Computed values

- B1 Ca1 O5 P1 [P3_121, no. 152]: r²SCAN linear pressure coefficient of E_g 33.2 meV/GPa, theoretical band gap volume deformation potential -3.56 eV, theoretical direct band gap deformation potential ∂E_g,dir/∂ln V -3.56 eV, bulk modulus B 107 GPa
- C26H46Si2 [P-1, no. 2]: r²SCAN+rVV10 linear pressure coefficient of E_g -23.0 meV/GPa, theoretical band gap volume deformation potential 0.23 eV, theoretical direct band gap deformation potential ∂E_g,dir/∂ln V 0.23 eV, bulk modulus B 10.2 GPa
- PdF2 [Pa-3]: r²SCAN linear pressure coefficient of E_g -6.4 meV/GPa, theoretical band gap volume deformation potential 0.74 eV, theoretical direct band gap deformation potential ∂E_g,dir/∂ln V 0.42 eV, log-log slope of magnetic moment versus volume 0.18, bulk modulus B 116 GPa
- Cu1 O1 [P4_2/mmc, no. 131]: r²SCAN linear pressure coefficient of E_g -3.4 meV/GPa, theoretical band gap volume deformation potential 0.54 eV, theoretical direct band gap deformation potential ∂E_g,dir/∂ln V 0.00 eV, log-log slope of magnetic moment versus volume 0.09, bulk modulus B 159 GPa
- Al1 O4 V1 [Pnc2, no. 30]: r²SCAN linear pressure coefficient of E_g -3.0 meV/GPa, theoretical band gap volume deformation potential 0.64 eV, theoretical direct band gap deformation potential ∂E_g,dir/∂ln V -0.32 eV, bulk modulus B 213 GPa
- Mo1 O5 Y2 [Pnma, no. 62]: r²SCAN+U linear pressure coefficient of E_g 2.2 meV/GPa, theoretical band gap volume deformation potential -0.43 eV, theoretical direct band gap deformation potential ∂E_g,dir/∂ln V -0.36 eV, log-log slope of magnetic moment versus volume 0.16, bulk modulus B 197 GPa
- TiSiO4 [F-43m]: r²SCAN linear pressure coefficient of E_g 51.3 meV/GPa, theoretical band gap volume deformation potential -6.24 eV, theoretical direct band gap deformation potential ∂E_g,dir/∂ln V -6.65 eV, bulk modulus B 122 GPa
- F6 Mg1 Ta1 [P-1, no. 2]: r²SCAN linear pressure coefficient of E_g 13.9 meV/GPa, theoretical band gap volume deformation potential -0.17 eV, theoretical direct band gap deformation potential ∂E_g,dir/∂ln V -0.24 eV, log-log slope of magnetic moment versus volume 0.02, bulk modulus B 12.3 GPa
- Cu6TaVTe8 [P-4m2]: r²SCAN+rVV10 linear pressure coefficient of E_g -10.1 meV/GPa, theoretical band gap volume deformation potential 0.38 eV, bulk modulus B 37.7 GPa
- BaSnS3 [C2/c]: r²SCAN+rVV10 linear pressure coefficient of E_g -24.6 meV/GPa, theoretical band gap volume deformation potential 1.06 eV, theoretical direct band gap deformation potential ∂E_g,dir/∂ln V 0.25 eV, bulk modulus B 43.1 GPa
- BaAgScS3 [P21/m]: r²SCAN linear pressure coefficient of E_g -15.0 meV/GPa, theoretical band gap volume deformation potential 0.80 eV, theoretical direct band gap deformation potential ∂E_g,dir/∂ln V 0.40 eV, bulk modulus B 52.9 GPa
- C2 Ca6 Co1 N7 [P2_12_12, no. 18]: r²SCAN linear pressure coefficient of E_g -11.6 meV/GPa, theoretical band gap volume deformation potential 0.71 eV, theoretical direct band gap deformation potential ∂E_g,dir/∂ln V 0.71 eV, log-log slope of magnetic moment versus volume 0.02, bulk modulus B 61.1 GPa
- C17H9Cl2NO3Pb [P-1, no. 2]: r²SCAN+rVV10 linear pressure coefficient of E_g -212 meV/GPa, theoretical band gap volume deformation potential 2.54 eV, theoretical direct band gap deformation potential ∂E_g,dir/∂ln V 2.47 eV, bulk modulus B 12.0 GPa
- triclinic CuWO4 [P-1]: r²SCAN linear pressure coefficient of E_g -59.5 meV/GPa, theoretical band gap volume deformation potential 5.23 eV, theoretical direct band gap deformation potential ∂E_g,dir/∂ln V 4.79 eV, log-log slope of magnetic moment versus volume 0.17, bulk modulus B 87.9 GPa [measured: bulk modulus = 139 GPa]
- LiGa(BO3)(OH)·H2O [Cc, no. 9]: r²SCAN+rVV10 linear pressure coefficient of E_g 84.2 meV/GPa, theoretical band gap volume deformation potential -2.29 eV, theoretical direct band gap deformation potential ∂E_g,dir/∂ln V -1.80 eV, bulk modulus B 27.2 GPa
- beta-K2SO4-type Ba2SiO4: r²SCAN linear pressure coefficient of E_g 39.9 meV/GPa, theoretical band gap volume deformation potential -3.16 eV, theoretical direct band gap deformation potential ∂E_g,dir/∂ln V -3.20 eV, bulk modulus B 79.1 GPa
- Ge2 N2 O1 [Cc, no. 9]: r²SCAN linear pressure coefficient of E_g 66.9 meV/GPa, theoretical band gap volume deformation potential -6.80 eV, theoretical direct band gap deformation potential ∂E_g,dir/∂ln V -7.16 eV, bulk modulus B 102 GPa
- Cs1 P2 Sc1 Se7 [C2, no. 5]: r²SCAN+rVV10 linear pressure coefficient of E_g -41.7 meV/GPa, theoretical band gap volume deformation potential 0.71 eV, theoretical direct band gap deformation potential ∂E_g,dir/∂ln V 0.71 eV, bulk modulus B 17.0 GPa
- Ce1 K1 O2 [R-3m, no. 166]: r²SCAN+U linear pressure coefficient of E_g -47.0 meV/GPa, theoretical band gap volume deformation potential 3.30 eV, theoretical direct band gap deformation potential ∂E_g,dir/∂ln V 3.30 eV, log-log slope of magnetic moment versus volume 0.09, bulk modulus B 70.3 GPa
- HfSnO4 [Cmmm]: r²SCAN linear pressure coefficient of E_g 37.0 meV/GPa, theoretical band gap volume deformation potential -7.89 eV, theoretical direct band gap deformation potential ∂E_g,dir/∂ln V -7.89 eV, bulk modulus B 214 GPa
- K2Te2O5 [P21/c]: r²SCAN linear pressure coefficient of E_g -55.5 meV/GPa, theoretical band gap volume deformation potential 1.76 eV, theoretical direct band gap deformation potential ∂E_g,dir/∂ln V 1.56 eV, bulk modulus B 31.7 GPa
- Bi2(SO4)3 [C2/c]: r²SCAN linear pressure coefficient of E_g 23.4 meV/GPa, theoretical band gap volume deformation potential -0.88 eV, bulk modulus B 37.8 GPa
- CaFe2(PO4)2(OH) [Pbam]: r²SCAN+U linear pressure coefficient of E_g -5.3 meV/GPa, theoretical band gap volume deformation potential 0.57 eV, theoretical direct band gap deformation potential ∂E_g,dir/∂ln V 0.57 eV, log-log slope of magnetic moment versus volume 0.07, bulk modulus B 108 GPa
- Al10 Ba3 O20 Ti1 [C2/m, no. 12]: r²SCAN linear pressure coefficient of E_g 15.8 meV/GPa, theoretical band gap volume deformation potential -2.11 eV, theoretical direct band gap deformation potential ∂E_g,dir/∂ln V -1.88 eV, bulk modulus B 133 GPa